Calculated properties

Q: What does HISS give for the neutral Ge vacancy (V_Ge) in Pd2Ni3GeSi3 (space group Amm2) (supercell of 36 atoms)?
A: The electronic DOS in a window of about ±0.4 eV centered on the Fermi energy is 0.260 states/eV per atom.

Q: What does LAK give for InGaSb2 (space group P4/mmm)?
A: The electronic DOS in a window of about ±0.4 eV centered on the Fermi energy is 0.533 states/eV per atom.

Q: What does PBEsol give for Eu substituting for Ba in Ba2ScRuO6 (space group Fm-3m) (1 in 6) (remark: not the ground state)?
A: The electronic DOS in a window of about ±0.4 eV centered on the Fermi energy is 0.500 states/eV per atom, the spin polarization near E_F is 46.84 %, the total spin magnetic moment of the cell is 14.38 μ_B and the maximum local spin moment is 6.524 μ_B.

Q: What does mBEEF give for a neutral Sc vacancy in Sc2WBiO8 (space group Cmmm) (24-atom cell)?
A: The electronic DOS in a window of about ±0.4 eV centered on the Fermi energy is 0.472 states/eV per atom.